Computed values

We ran HSE06 hybrid DFT on LaAlSeS (#6) and found that its formation energy is -1.6 eV per atom.